Computed values

| Crystal | Symmetry | Case | Method | Remark | Result |
|---|---|---|---|---|---|
| Ag2CdSiSTe3 | Cm | - | PBEsol | doubtful | hole mass (harmonic mean over directions) 0.488 m_e |
| C4H6N4O3S2 | P-1 | (100) biaxial strain, ε = -1.5% | r2SCAN+D4 | doubtful | mean electron effective mass 3.47 m_e |